Calculated properties

bare Ru(0001) versus aminated monoclinic HfO2(001), with 3.8 bridging NH2 and 3.8 bridging OH per nm², initial uptake of tricarbonyl(trimethylenemethane)ruthenium with no inhibitor, precursor at 10 Pa by transition-state theory on optB88-vdW//r²SCAN+rVV10 (no better than guessing on published processes) (remark: r2SCAN+rVV10 missed its lab check on sticking probabilities; first steps on ideal surfaces, not a film's selectivity; the slab has a lower form; this approach missed its lab check on selectivity; uptake on Ru(0001) may be too high; uptake on nitrided HfO2 may be too low) → log10 of the uptake rate on Ru(0001) over that on nitrided HfO2 (150 °C) 15.2, log10 of the uptake rate on Ru(0001) over that on nitrided HfO2 (250 °C) 13.1, log10 of the uptake rate on Ru(0001) over that on nitrided HfO2 (350 °C) 11.5